Computed values

When a neutral Ta-on-Co antisite (site 3 of 3) in TaMoCo₄ intermetallic in C2/m, monoclinic (simulation box of 36 atoms) is calculated with r²SCAN, the greatest distance moved by any host atom is 0.087 Å. We ran TASK on the (0001) facet of Rh₃Pt intermetallic in P6₃/mmc, hexagonal (6.6 Å thick) and found that its DOS within ~0.2 eV of EF is 1.687 states/eV per atom. We ran r2SCAN+D3(BJ) on HfZrTiTe3Se3 in Cm and found that its E_form is -1.21 eV atom⁻¹. We ran SCAN+rVV10 on Bi4TeSe3S2 in Cm (remark: doubtful: it includes the strain energy of another functional's geometry) and found that its E_form is -0.31 eV atom⁻¹. When the (001) facet of barium copper silicide (BaCuSi) in P2₁3, cubic (9.8 Å thick) is calculated with HISS, the DOS within ~0.2 eV of EF is 0.461 states/eV per atom. We ran HSE on an As-on-S substitution (next to 3 Mg and 3 Pb) in Mg₂Pb₃S₃Se₂ in C2/m, monoclinic (substituted fraction x = 1/9) and found that its calculated largest spacing between adjacent energy levels near the Fermi level is 0.726 eV and its calculated E_gap (HOMO-LUMO) is 0.000 eV. We ran LDA on AlB2-type magnesium diboride in P6/mmm, hexagonal and found that its DOS within ~0.4 eV of EF is 0.230 states/eV per atom. When the (101̄0) facet of Ca₂PdAl₃ intermetallic in P6₃/mmc, hexagonal (14.5 Å thick) is calculated with HSE, the electron work function is 2.94 eV.